Calculated properties

compound	symmetry	system	method	remark	net moment change per monovacancy (ΔM_vac) [μB]
K9Ni5O19Sn5	No. 1	neutral V(Sn) center	r2SCAN+U	-	0.00
Ti7WN8	P-43m	neutral N vacancy	r2SCAN meta-GGA	-	0.00
AsKS2Sm2	No. 164	neutral V(S) center	r2SCAN+rVV10	4f moments left out	1.04
Al12BaCd4S12Se8Te	No. 42	neutral V(Cd) center	r2SCAN meta-GGA	-	0.00
CeNa2O3	No. 12	neutral V(Ce) center	r2SCAN meta-GGA	-	2
N2Si2Zn	No. 61	neutral V(N) center	r2SCAN meta-GGA	-	0.00
AlFeGaSe4	No. 82	neutral V(Ga) center	r2SCAN meta-GGA	-	0.03
Ag2As3O12TlZn2	No. 142	neutral V(Zn) center	r2SCAN meta-GGA	unsure	0.00